Calculated properties

Formula, Symmetry, Method, Reflectance (450 nm) [%], Reflectance (550 nm) [%], Reflectance (633 nm) [%], Reflectance (650 nm) [%]
YbFe₄Ge₂, P4₂/mnm, r2SCAN, 45, 49, 54, 54
Sr2Cu3AuSb4, P-4m2, r2SCAN, 51, 44, 37, 36
HfNi₄Al₈, I4/mmm, r2SCAN, 48, 52, 55, 56
beta-ZrPt, -, r2SCAN, 19, 62, 72, 73
Ni₈PdS₈, Fm3̄m, r2SCAN, 58, 57, 47, 47
Ca2CuGe3, Pmm2, r2SCAN, 48, 44, 39, 38
AgSn, P63/mmc, r2SCAN, 81, 85, 85, 85
Tb₃ReB₇, Cmcm, r2SCAN, 37, 42, 41, 41
ordered Ba₀.₅Sr₀.₅MgGe, P4mm, r2SCAN, 51, 52, 47, 46
NiScS2, P3m1, r2SCAN, 29, 35, 39, 38
SrCu₂Zn, R3̄m, r2SCAN, 58, 67, 73, 73
RhZn₃, P6₃/mmc, r2SCAN, 47, 57, 57, 58